Computed values

Compound & Space group & System & Functional & Remark & Surface energy γ [J m-2] \\
\hline
Na4CdOF4 & P42/m, no. 84 & (1 3 0) face & r2SCAN & - & 0.45 \\
Co4Pd & C2/c, no. 15 & (2 0 -1) face & r²SCAN+rVV10 & - & 2.25 \\
SnGe7 & P-43m & (311) surface & r2SCAN & - & 0.99 \\
SrTa2H6 & Fd-3m, no. 227 & (1 1 1) face & r2SCAN & perhaps lowered by a distortion & 1.21 \\